Simulation summary

HSE06 hybrid DFT run on Hf4Cu2YLaN8 (#38) finished: bulk modulus = 206 GPa
HSE06 hybrid DFT run on Cd4Rh7PdBa4 (#8) finished: density of states within about 0.4 eV of the Fermi level = 0.460 states/eV per atom
HSE06 hybrid DFT run on AuNiTi2 (#99), (1 1 0) facet, slab thickness = 8.9 Å (remark: doubtful: it includes the strain energy of another functional's geometry) finished: surface energy = 1.67 J/m2
r²SCAN+D3(BJ) run on Sr2Cu3O5 (Cmmm), (100) surface, 5.8 Å film finished: surface energy = 1.24 J/m2
r²SCAN+SOC run on BiAgLa2 (#123), neutral lanthanum self-interstitial (La_i), 32-atom host supercell finished: density of states within about 0.4 eV of the Fermi level = 0.871 states/eV per atom
rMS-RPBEl run on Bi6Sn3CeLa2 (#12) (remark: doubtful: it includes the strain energy of another functional's geometry) finished: formation energy = -0.57 eV/atom
r2SCAN meta-GGA run on Ag3Au2 (#43) finished: formation energy = -0.03 eV/atom
GAM run on CuCsC2 (#131), nitrogen substituting for carbon (N_C), substituted fraction x = 1/16 (remark: doubtful) finished: net spin moment of the cell = 0.926 μB
PET-OMAD-S (machine-learned potential) run on fluorite-type PtSn2 (Fm-3m), Pb substituting for Sn, 1 in 16 finished: substitution energy = 0.51 eV
DFT-LDA run on Cu4Ba3P4 (#164), neutral boron interstitial (B_i), 33-atom host supercell finished: density of states within about 0.4 eV of the Fermi level = 0.317 states/eV per atom
MACE-MPA-0 (machine-learned potential) run on Au3RhCa4 (#166) finished: bulk modulus = 50 GPa
HSE06 hybrid DFT run on Ag2NaAsO4 (#121) finished: formation energy = -1.03 eV/atom
PET-MAD-S 1.6 (machine-learned potential) run on AgLaF4 (#123), (1 0 1) facet, slab thickness = 13.2 Å finished: surface energy = 0.45 J/m2
WC run on Al7Co (#10), germanium substituting for aluminum (Ge_Al) (site 2 of 5), 14.3% Ge-doped finished: density of states within about 0.4 eV of the Fermi level = 0.432 states/eV per atom
r²SCAN+SOC run on FeB2, (10-10) film, about 10 Å thick, with manganese in place of the outermost iron finished: net magnetic moment = 0.14 μB/atom
GGA-PBEsol run on Al2InNP2 (#44), (1 0 0) facet, slab thickness = 9.4 Å finished: surface energy = 0.98 J/m2
HSE06+D3 run on La2SeF2Cl2 (#166), sheet, 2-layer stack finished: electron affinity = 3.60 eV
r²SCAN+SOC run on Ta4C2SbAs (P-6m2), (11-20) surface, 6.6 Å film (remark: doubtful: it includes the strain energy of another functional's geometry) finished: surface energy = 2.11 J/m2
N12 run on AlCu3Ni4 (#139), (1 0 0) facet, slab thickness = 3.6 Å finished: calculated band gap = 0.00 eV
GGA-PBEsol run on Pt5Rh5Nb2 (#12) finished: bulk modulus = 282 GPa
r2SCAN meta-GGA run on Al2GaZr (#123), hafnium substituting for zirconium (Hf_Zr), substituted fraction x = 1/8 finished: substitution energy = 0.41 eV
r2SCAN meta-GGA run on InTiSc2O (#123), tin substituting for titanium (Sn_Ti), substituted fraction x = 1/6 (remark: doubtful: two programs disagree under PBEsol) finished: density of states within about 0.4 eV of the Fermi level = 0.649 states/eV per atom, largest spin moment on one atom = 1.288 μB
r2SCAN meta-GGA run on BaMg2P2 (I4/mmm), neutral Mg-on-P antisite, 45-atom cell finished: mean outward shift of the defect site's first shell of neighbours = -0.067 Å, largest shift of a host atom = 0.284 Å
WC+SOC run on Al2GaTi3, (100) film, thickness ≈ 8 Å, indexed as {112} in the underlying tetragonal cell, Ge substituted for the outermost Al finished: density of states within about 0.2 eV of the Fermi level = 1.008 states/eV per atom
GGA-PBEsol run on NbScN2 (#194), (11-20) facet, slab thickness = 4.6 Å finished: work function = 3.35 eV
GGA-PBEsol run on Ti3Zn2O, (001) film, about 8 Å thick (on the ordered crystal's own axes), with Cr for the outermost Ti finished: density of states within about 0.2 eV of the Fermi level = 0.796 states/eV per atom, spin polarisation near the Fermi level = 0.03 %, largest spin moment on one atom = 2.931 μB
MS-B86bl run on IrSn2 (Fm-3m), Be substituting for Sn, 12.5% Be finished: density of states within about 0.4 eV of the Fermi level = 0.489 states/eV per atom
rVV10 run on HBiSe2O6 (#36), sheet, 2-layer stack finished: height between the outermost atoms = 14.63 Å, mean spacing of the layers = 8.780 Å
GGA-PBEsol run on SnPbLa2O6 (#146), nitrogen substituting for oxygen (N_O) (3-fold site), substituted fraction x = 1/24 finished: net spin moment of the cell = 1 μB, largest spin moment on one atom = 0.255 μB
DFT-LDA run on PbSrSe2 (#123), (1 1 0) facet, slab thickness = 12.3 Å finished: calculated smallest direct gap = 1.273 eV
GGA-PBEsol run on AlGaCu2O4 (#51), neutral oxygen-site vacancy (V_O) (next to 1 Al, 1 Cu and 2 Ga), relative to the pure elements, supercell of 32 atoms finished: formation energy = 4.79 eV
PET-MAD-S 1.6 (machine-learned potential) run on Pt4S4Se3Te (P3m1), neutral S vacancy (site 4 of 4), 36-atom cell, from the pure elements (remark: doubtful: it includes the strain energy of another functional's geometry) finished: formation energy = 1.99 eV